Computed values

compound  symmetry  case  functional  remark  electrical resistivity as a 5 nm thin film at 295 K [μΩ-cm]  electrical resistivity as a 10 nm thin film at 295 K [μΩ-cm]  electrical resistivity as a 20 nm thin film at 295 K [μΩ-cm]
yttrium cobalt germanide (YCoGe2)  Cmcm, no. 63  (011) surface orientation, [100] transport direction, no grain boundaries, purely diffuse surface scattering  r2SCAN + a Boltzmann size-effect model  not checked against measurements; its bulk resistivity comes from a calculation that missed its lab check  31.3  24.0  20.3
LiIr3 intermetallic  Imm2, no. 44  (110) surface orientation, [001] transport direction, no grain boundaries, purely diffuse surface scattering  r2SCAN + a Boltzmann size-effect model  not checked against measurements; its bulk resistivity comes from a calculation that missed its lab check  26.8  21.8  19.4
LiRh3 intermetallic  Imm2, no. 44  (001) surface orientation, [100] transport direction, no grain boundaries, purely diffuse surface scattering  r2SCAN + a Boltzmann size-effect model  not checked against measurements; its bulk resistivity comes from a calculation that missed its lab check  10.0  8.79  8.11
ScPtGa  Pnma  (011) top surface, current along [100], single crystal with fully diffuse surfaces  r2SCAN + a Boltzmann size-effect model  not checked against measurements; its bulk resistivity comes from a calculation that missed its lab check  29.1  25.4  23.6